Calculated properties

| Formula | Symmetry | System | Theory | Remark | Result | expt. |
|---|---|---|---|---|---|---|
| BiTl | #164 | - | r²SCAN+rVV10 | - | density 10.26 g/cm³; cohesive energy 2.38 eV/atom; states at Fermi level 0.293 per eV per atom | - |
| AgGeSbSe₃ | #14 | - | MPB, on r²SCAN with the gap of HSE06 | - | least pitch of two waveguides at 1550 nm 1167 nm | - |
| BaGe₂Sb₂ | #105 | - | r2SCAN | - | formation energy -0.45 eV/atom | - |
| CuTi₃(110) surface | #223 | - | PBEsol | - | surface energy 2.39 J/m2 | - |
| Al₄Os₈Ge₃Si₆ | #15 | - | r2SCAN | - | shear modulus 120 GPa; Young's modulus 304 GPa | - |
| ZnCu₅Ge₆O₁₈ | #10 | - | r2SCAN | - | formation energy -1.42 eV/atom | - |
| Mo₂MgN₃ | #194 | - | r2SCAN | - | volume 9.9 Å³/atom | - |
| Ba₃PCl₃ | #221 | - | r²SCAN+rVV10 | - | net magnetic moment 0.00 μB/atom | - |
| Ba2SrAu2Al2O5 | I212121 | - | G₀W₀@r²SCAN (with r²SCAN's spin-orbit coupling added) | - | calculated least direct gap by G0W0 with spin-orbit coupling 3.16 eV; calculated excess of the least direct gap over the band gap by G0W0 with spin-orbit coupling 0.10 eV | - |
| ThPt₂Se₄ | #65 | - | r²SCAN+rVV10 | - | net magnetic moment 0.00 μB/atom | - |
| W₂AsTe₄(0001) surface | #164 | - | r²SCAN+rVV10 | - | surface energy 0.18 J/m2 | - |
| GaGe2Si4As | I-42m | temperature: 300 | r2SCAN | - | lattice thermal conductivity along c at 300 K by the Boltzmann equation in r2SCAN 80.39 W/(m K); rise in the lattice thermal conductivity in r2SCAN at 300 K with one isotope of each element 22.2 % | - |
| MgLa₃Sb₅ | #193 | - | r2SCAN | - | formation energy -1.05 eV/atom | - |
| TaSc₃N₄ | #194 | - | r2SCAN | - | calculated band gap 0.00 eV | - |
| CsK8Br | R3m | (01-15) surface | r²SCAN+rVV10 | - | surface energy 0.16 J/m2 | - |
| Se | #13 | - | r²SCAN+rVV10 | - | formation energy 0.02 eV/atom | Se (amorphous, vitreous): formation enthalpy = 5 kJ/mol (298 K) |
| Ta₂ZnO₆ | #94 | - | r²SCANh | - | net magnetic moment 0.00 μB/atom | - |
| Cs₅NiO₆ | #2 | - | r²SCAN+U | - | shear modulus 8 GPa; Young's modulus 22 GPa | - |
| AlAuPr | #62 | - | r2SCAN | - | volume 22.6 Å³/atom | - |
| HfGeSe₃ | #160 | - | r²SCAN+D4 | - | formation energy -1.00 eV/atom | - |
| NdBiHf2O7 | Cc | - | r2SCAN | - | shear modulus 76 GPa; Young's modulus 185 GPa | - |
| Ta₂Ba₃O₇ | #139 | - | r²SCAN, from the Fermi surface | - | mean plasma frequency 3.39 eV | - |
| AlGa₂Fe | #113 | - | r2SCAN | - | formation energy -0.15 eV/atom | - |
| HfAs₂Se₂ | #166 | - | r²SCAN+rVV10 | - | net magnetic moment 0.00 μB/atom | - |
| Mo₅WTa₆N₈ | #25 | - | r2SCAN | - | net magnetic moment 0.00 μB/atom | - |
| InCs₃Sb₂ | #2 | - | r²SCAN+rVV10 | - | volume 43.8 Å³/atom | - |
| Pd₃YO₄ | #223 | - | PBEsol | - | formation energy -1.38 eV/atom | - |
| Zr₂B₂N | #166 | - | phonons alone in r²SCAN, at 300 K | - | mean free path of electrons at 300 K in r2SCAN 10.1 nm | - |
| Al₄RuMo₂B₂ | #65 | spin-orbit: if heavy | r2SCAN | - | phonon-limited resistivity at 300 K along the best direction 19.54 μΩ cm; ratio of the highest to the lowest resistivity by direction 9.24; phonon-limited resistivity at 77 K by Ziman's formula in r2SCAN, with any correction for spin-orbit coupling 3.14 μΩ cm; rise of the phonon-limited resistivity with temperature at 300 K in r2SCAN, with any correction for spin-orbit coupling 0.430 % per K; Drude lifetime of the electrons at 300 K in r2SCAN, with any correction for spin-orbit coupling 20.6 fs; plasma energy in r2SCAN, with any correction for spin-orbit coupling 2.59 eV | - |
| Zn₂BaN₂ | #141 | - | r2SCAN | - | density 5.37 g/cm³; cohesive energy 3.29 eV/atom | - |
| RhLa₂Si₃ | #191 | - | r²SCAN, for the best-conducting or the mean polarisation | above a zero of ε1 at 0.70 eV that is too damped to count | energy of the lowest plasmon for the best-conducting or the mean polarisation 14.32 eV | - |
| ScCdYO₄ | #62 | - | r2SCAN | - | density 5.88 g/cm³; cohesive energy 5.99 eV/atom | - |